Computed values

Calculations on orthorhombic SrLu2O4 (Pnma, No. 62) (at a temperature of 600 K) with DFT (r2SCAN) yield a frequency at 50% cumulative lattice thermal conductivity for 100 nm grains of 74 cm-1 and a frequency at 90% cumulative lattice thermal conductivity for 100 nm grains of 161 cm-1.
With r²SCAN and HSE06, we obtain for monoclinic AgMgF4 (P21/c, No. 14) a high-frequency relative permittivity of 2.57, a lattice contribution to the static dielectric constant of 3.88, a refractive index n of 1.60, a birefringence of 0.101, a sub-gap reflectivity R of 0.053 and an electronic polarizability of 6.14 Å³ per formula unit.